Calculated properties

## α-cristobalite SiO2(101) with a single-silanol density of 4.9 × 10^14 cm⁻², etch step (*O)2SiF2 + H2O(g) → (*O)SiF2(OH) + *OH (H2O breaking the Si-O back bond; once the site has reacted with 1 HF), 1.63 nm² cell
r²SCAN+rVV10 results
zero-point correction to the activation barrier from the adsorbed state: -0.11 eV
difference in zero-point vibrational energy between the transition state and the separated reactants: 0.00 eV
zero-point vibrational energy correction to the adsorption energy before reaction: 0.1 eV
zero-point vibrational energy correction to the reaction energy, separated reactants to product: 0.10 eV

## amorphous Si3N4 with 4.3 NH2 and 4.3 NH per nm², MoO2Cl2 adsorbed on a full inhibitor layer of trichloro(propyl)silane (bound by Si(nPr)Cl3 + H* → SiC3H7Cl2* + HCl; 2.6 per nm²), less one molecule per cell,, 1.16 nm² cell
transition-state theory on HSE06-D3(BJ)//r²SCAN+rVV10 results
remark: not checked against measurements; one patch of a glass that a learned potential made; the slab has a lower form; with estimated vibrations
molecular desorption activation energy from the local Arrhenius slope at 400 °C: 0.57 eV
base-10 logarithm of the rate constant for desorption of the intact molecule in s⁻¹ at 250 °C: 10.9
base-10 logarithm of the rate constant for desorption of the intact molecule in s⁻¹ at 400 °C: 12.2
base-10 logarithm of the rate constant for desorption of the intact molecule in s⁻¹ at 550 °C: 12.9

## gas-phase dissociative electron attachment e⁻ + Ta(NtBu)F3 → Ta(NtBu)F2⁻ + F
PBE0-D3(BJ)//ωB97X-D3(BJ) results
remark: not checked against measurements
thermochemical threshold at 0 K: 5.06 eV

## H2O2-induced oxidation in water of the Si–Ge linkage in a SiHF2–GeH3 cluster representing SiGe, 3 further explicit waters, etchant at 1 mol/L, multistep oxidation
PBE0-D3(BJ)/SMD//B3LYP-D4 results
remark: this method missed its lab check; ωB97M-V's barriers for Ge and SiGe are far above those from measured etch rates
overall free-energy barrier ΔG‡ (25 °C, largest climb from the reactants or any earlier minimum): 47.5 kJ/mol
log10(k_Eyring/s⁻¹) per bond at 25 °C with 1 mol/L etchant: 4.5

## P substituting for Co at the coincidence interface of Si-terminated CoSi2(111) with Ru(0001), one solute atom per 0.86 nm², matched at 7:13 surface cells, rotated by 5.2°, Ru strained by 2% and 2%
RPBE results
remark: the same calculation in r2SCAN missed its lab check; an idealized interface, with no sites tried inside the Ru; the conductor would break within itself first
Rice-Wang ΔW_sep per solute, solute retained on the cleaved Ru surface (< 0 embrittling): -1.24 eV

## diamond cubic elemental silicon in #227, C-H pair (C_i–H_i), charge 0, spin 1/2, about C1 symmetry, nucleus: Si with 1 C at 1.84 Å and 2 Si at 2.28 Å, with the most spin
r²SCAN on HSE06 geometries results
remark: the isotropic part lacks core polarization
Fermi-contact hyperfine coupling a for silicon-29: -194 MHz
axial spin-dipolar term b of the ²⁹Si A-tensor (A∥ = a_iso + 2b): -47.1 MHz

## Hf in hcp Ru at the symmetric tilt grain boundary with boundary plane (10-11) and rotation axis [1-210], substituting for Ru 2.3 Å from the boundary plane, one solute atom per 0.66 nm²
r2SCAN results
remark: this method missed its lab check
solute binding energy relative to a substitutional site in bulk Ru, negative if bound: -0.20 eV

## an adlayer of atomic O on Si-terminated hexagonal MoSi2(10-11), 1.07 nm² cell
optB88-vdW//rev-vdW-DF2 results
remark: not checked against measurements
E_form per adsorbate (mean, 0.9 nm⁻², O2(g) reference): -3.49 eV